Computed values

Formula; Symmetry; Case; Theory; Remark; Result
(100)-oriented MgAuZn2 surface; I4/mmm, No. 139; 4.0 Å slab; HISS+SOC; -; computed E_gap 0.00 eV
(10-10)-oriented YPdZn surface; P-62m, No. 189; 18.7 Å slab; r2SCAN+D3(BJ); -; DOS within ~0.2 eV of EF 0.698 states/eV per atom
chalcopyrite cadmium tin arsenide; -; Al substitutional on Cd, 1/8 substitution; DFT-PBEsol; doubtful; substitution energy -0.26 eV
ordered In0.8Ga0.2P0.4As0.6; P1, No. 1; neutral vacancy on the P sublattice (next to 1 Ga and 3 In), relative to the pure elements, supercell of 30 atoms; MS1; doubtful: it includes the strain energy of another functional's geometry; defect formation enthalpy ΔHf 2.71 eV
Nb2Al; I4/mcm, No. 140; neutral vacancy on the Nb sublattice, 24-site supercell, μ_Nb at the Nb-rich limit; hybrid DFT (HSE06); doubtful: it includes the strain energy of another functional's geometry; defect formation enthalpy ΔHf 3.36 eV
HfTiSi4; Pmma; (110) surface, 7.6 Å film; DFT-PBEsol; -; DOS within ~0.2 eV of EF 0.410 states/eV per atom
MnRu2As; Fm-3m; -; DFT (r2SCAN); -; cell length a 5.997 Å
Pd5CuSe8; I-4m2; neutral Cu-on-Pd antisite (6-fold site), 28-atom cell; DFT-PBEsol; -; DOS within ~0.4 eV of EF 0.525 states/eV per atom
(110)-oriented La2Ni surface; C2/m, No. 12; 7.0 Å slab; DFT-PBEsol; -; DOS within ~0.2 eV of EF 1.373 states/eV per atom
ZrTeSe4; P2/m, No. 10; two-dimensional crystal, number of layers: 1; DFT (r2SCAN); -; valence band maximum below the vacuum level 5.81 eV
TiO2; I4/m; N substituting for O (2-fold site), 1 in 24; DFT-PBEsol; -; "total magnetic moment per cell 1 Bohr magnetons; maximum site-projected spin moment 0.507 Bohr magnetons"
V3Mo2; R-3m, No. 166; neutral vanadium antisite on the Mo site, 35-site supercell, μ_Mo at the Mo-rich limit; DFT-PBEsol; -; defect formation enthalpy ΔHf 0.51 eV